r²SCAN+rVV10 gives a short-circuited NiSi2(111)/Zn0.67Mg0.33O(0001)/NiSi2(111) capacitor with a wurtzite film and Si-terminated electrodes (8 cation planes thick, ordered alloy with zigzag chains of the rarer cation, fluorite-type NiSi2 strained to fit the film, abrupt single-domain model, planes counted from the interface that the polarization points away from) (remark: not checked against measurements) an average cation Bader charge in cation layer 1 of 1.40 e, an average cation Bader charge in cation layer 2 of 1.40 e, an average cation Bader charge in cation layer 3 of 1.41 e, an average cation Bader charge in cation layer 4 of 1.41 e, an average cation Bader charge in cation layer 5 of 1.41 e and an average cation Bader charge in cation layer 6 of 1.40 e. r²SCAN+rVV10 predicts that a shorted capacitor of polar (Pca21) HfO2 (111) between Ru(0001) electrodes (6 cation planes thick, hcp Ru strained to fit the film, abrupt single-domain model, polarization counted from cubic fluorite, with 1/2 O removed and 1/2 F added for each outermost cation at its top interface, polarized away from the top interface, planes counted from the interface that the polarization points away from) (remark: not checked against measurements) has an average cation Bader charge in cation layer 1 of 2.55 e, an average cation Bader charge in cation layer 2 of 2.65 e, an average cation Bader charge in cation layer 3 of 2.66 e, an average cation Bader charge in cation layer 4 of 2.66 e, an average cation Bader charge in cation layer 5 of 2.66 e and an average cation Bader charge in cation layer 6 of 2.51 e.